In$_2$AlAs$_2$Sb (P3m1, No. 156); PET-MAD-S 1.6+D3(BJ) (machine-learned potential); shear modulus (Hill average) 26.16 GPa; Young's modulus (Hill average) 68.09 GPa; elastic constant C11 93.80 GPa; elastic constant C12 39.01 GPa; elastic constant C13 34.75 GPa; elastic constant C33 110.1 GPa
Mg$_6$P$_2$SbAs (C2/m, No. 12); PET-OMAD-S (machine-learned potential); shear modulus (Hill average) 30.01 GPa; Young's modulus (Hill average) 75.03 GPa; highest zone-centre vibration of the computed cell 352.9 cm⁻¹